Task: estimate the r²SCAN result for orthorhombic La₃PdAu₂ (Cmmm, no. 65).
Answer: reflectance (450 nm) 42 %, reflectance (550 nm) 58 %, reflectance (633 nm) 50 % and reflectance (650 nm) 50 %

Task: estimate the r²SCAN result for cubic Ni₂₁InB₂₀ (Pm-3m, no. 221).
Answer: field gradient Vzz (In) 0.00 ×10²¹ V/m²

Task: estimate the r²SCAN result for orthorhombic CrRh₃Zn₂ (Cmmm, no. 65).
Answer: bulk modulus 201 GPa

Q: What does r²SCAN give for hexagonal Hf₅Ti (P-62m, no. 189)?
A: The unscreened plasma energy of free electrons is 3.48 eV, the least unscreened plasma energy over polarisations is 3.39 eV, the lowest plasmon is 17.11 eV, the sunlight absorbed by an opaque piece is 42 %, the daylight through a 10 nm film is 18 % and the width of hyperbolic range is 0.00 eV.

Q: What does r²SCAN+rVV10 give for K2PaS3 (C2/m)?
A: The magnetic moment is 0.0 μB per atom.

Task: estimate the r²SCAN+rVV10 result for monoclinic K₂Cr₂GeSe₆ (C2/m, no. 12).
Answer: electrons per atom (filled shells, K 3p) 6.0, band centre from the valence band top (filled shells, K 3p) -14.06 eV, electrons per atom (filled shells, Cr 3d) 4.7, band centre from the valence band top (filled shells, Cr 3d) -1.91 eV, electrons per atom (filled shells, Ge 4s) 1.4 and band centre from the valence band top (filled shells, Ge 4s) -8.81 eV

Task: estimate the r²SCAN+rVV10 shifted to the HSE06 gap result for monoclinic CsGa₃S₅ (P2₁/c, no. 14).
Answer: refractive index at long wavelengths 2.13, electronic permittivity 4.56, refractive index at 589 nm 2.21, birefringence at long wavelengths 0.056, birefringence at 589 nm 0.060 and Abbe number 21

Q: What does r²SCAN give for monoclinic IrP₄ (P2₁/c, no. 14)?
A: The states at the Fermi level is 0.14 per eV per atom.

Q: What does r²SCAN give for tetragonal AgPt₂F₁₁ (I4/mcm, no. 140)?
A: The resistivity times mean free path along worst axis is 140 ×10⁻¹⁶ Ω m² and the spin polarisation of current is -100 %.

Q: What does r²SCAN give for orthorhombic vanadium digermanide (Fddd, no. 70)?
A: The mean spins with what they induce (V) is 0.77 μB.

Q: What does r²SCAN give for ScMg3Ag2 (P63/mmc)?
A: The mean Bader charge (Sc) is 1.38 e, the mean Bader charge (Mg) is 1.37 e and the mean Bader charge (Ag) is -2.75 e.

Q: What does r²SCAN give for orthorhombic Ni₅Pd (Cmmm, no. 65)?
A: The volume is 11 Å³ per atom.

Q: What does r²SCAN+rVV10 give for monoclinic C₄H₁₂N₆O₄S₂ (C2/c, no. 15)?
A: The formation energy is -0.4 eV per atom.

Task: estimate the r²SCAN result for monoclinic Ca₂Ir₂Zn₃ (C2/m, no. 12).
Answer: mean Bader basin volume (Ca) 14.3 Å³, mean Bader basin volume (Ir) 27.3 Å³ and mean Bader basin volume (Zn) 17.4 Å³

Task: estimate the r²SCAN result for tetragonal Sr₂RhPt₃Ga₄ (P-4m2, no. 115).
Answer: formation energy -0.9 eV per atom

Task: estimate the r²SCAN result for tetragonal La₂PdPt₄As₃ (P-4m2, no. 115).
Answer: unscreened plasma energy of free electrons 3.48 eV, least unscreened plasma energy over polarisations 1.93 eV, lowest plasmon 13.18 eV, sunlight absorbed by an opaque piece 50 %, daylight through a 10 nm film 28 % and width of hyperbolic range 0.00 eV

Q: What does r²SCAN give for tetragonal BaPt₂GaGe (P4/nmm, no. 129)?
A: The unscreened plasma energy of free electrons is 4.48 eV, the least unscreened plasma energy over polarisations is 3.28 eV, the lowest plasmon is 12.35 eV, the plasmonic quality −ε1/ε2 at 633 nm is 0.37, the sunlight absorbed by an opaque piece is 38 % and the daylight through a 10 nm film is 35 %.

Q: What does r²SCAN+rVV10 give for tetragonal CaLa₂SnN (P4/mmm, no. 123)?
A: The nearest neighbours (Ca–N) is 2.46 Å, the nearest neighbours (La–N) is 2.54 Å and the nearest neighbours (La–Sn) is 3.54 Å.

Q: What does r²SCAN give for tetragonal Mg₅AgAu₄ (P4/mmm, no. 123)?
A: The formation energy is -0.5 eV per atom.

Q: What does r²SCAN+rVV10 give for orthorhombic BaSnS₂ (Pnma, no. 62)?
A: The band centre from the valence band top (filled shells, S 3p) is -2.32 eV.

Q: What does r²SCAN+rVV10 give for triclinic C₂₀H₂₀I₃N₄O₂Re (P-1, no. 2)?
A: The electron effective mass is 9.90 electron masses.

Q: What does r²SCAN+rVV10 give for SmAsTe (Pnma)?
A: The electron density of states mass is 0.31 m_e, the effective density of conduction states at 300 K is 4.4e+18 per cm³, the distance to the next conduction band is 0.00 eV, the hole mass is 0.36 m_e, the hole density of states mass is 1.1 m_e and the effective density of valence states at 300 K is 3e+19 per cm³.

Task: estimate the r²SCAN+rVV10 shifted to the HSE06 gap result for hexagonal Cs₆TiS₄ (P6₃mc, no. 186).
Answer: calculated onset above band gap 0.00 eV, onset of direct absorption at 10 per μm 0.79 eV, direct absorption at 589 nm 6.1 per μm and efficiency of an ideal solar cell 0.5 μm thick by direct absorption 24.6 %

Task: estimate the r²SCAN result for orthorhombic Zr₅B₆ (Cmmm, no. 65).
Answer: formation energy -0.8 eV per atom

Q: What does r²SCAN give for Ag2RhIn (P4/mmm)?
A: The electrons per atom (filled shells, Ag 4d) is 9.8, the band centre from the Fermi level (filled shells, Ag 4d) is -5.04 eV, the electrons per atom (filled shells, Rh 4d) is 8.6, the band centre from the Fermi level (filled shells, Rh 4d) is -1.84 eV, the electrons per atom (filled shells, In 5s) is 1.3 and the band centre from the Fermi level (filled shells, In 5s) is -6.22 eV.

Q: What does r²SCAN give for orthorhombic GdIr₂B₂ (Fddd, no. 70)?
A: The magnetisation is 1.16 T and the spin polarisation at Fermi level is 23 %.

Task: estimate the r²SCAN result for hP12-WB2 (P63/mmc).
Answer: nearest neighbours (B–B) 1.74 Å and nearest neighbours (W–B) 2.22 Å

Task: estimate the r²SCAN result for orthorhombic ordered AgSn₀.₅Ge₀.₅S₂ (Ama2, no. 40).
Answer: field gradient Vzz (Ag) 13.7 ×10²¹ V/m², field gradient's asymmetry (Ag) 0.79, field gradient Vzz (Sn) 5.65 ×10²¹ V/m², field gradient's asymmetry (Sn) 0.57, field gradient Vzz (Ge) -3.11 ×10²¹ V/m² and field gradient's asymmetry (Ge) 0.71

Task: estimate the r²SCAN result for recoil-free γ-ray resonance absorption by iridium-193 in triclinic Co₂Ru₂Ir₅ (P-1, no. 2).
Answer: mean isomer shift against Ir metal 0.64 mm/s

Task: estimate the r²SCAN+rVV10 result for tetragonal Sn₄SbTe₃ (I4/mmm, no. 139).
Answer: states at Fermi level with spin-orbit coupling 0.41 per eV per atom

Task: estimate the r²SCAN result for rhombohedral SrSn₄(PO₄)₆ (R-3, no. 148).
Answer: field gradient Vzz (Sr) -11.6 ×10²¹ V/m², field gradient's asymmetry (Sr) 0.00, quadrupole coupling size (Sr) 85.3 MHz, highest NQR line (Sr) 14.2 MHz, field gradient Vzz (P) -1.18 ×10²¹ V/m² and field gradient's asymmetry (P) 0.57

Task: estimate the HSE06 result for monoclinic La₃Si₂O₇Cl₃ (P2₁, no. 4).
Answer: calculated least direct gap 6.65 eV and calculated band gap with spin-orbit coupling 6.42 eV